{"formula": "InGaMgO4", "sg": "R3m, #160", "case": "Mg-site Li, 1 out of 4", "xc": "optB88-vdW", "remark": "doubtful: it includes the strain energy of another functional's geometry", "substitution energy E_sub [eV]": 3.9}
{"formula": "WC-type NbN", "case": "N-site Cl, 1 out of 18", "xc": "GGA-PBEsol", "DOS within ~0.4 eV of EF [states/eV per atom]": 0.140}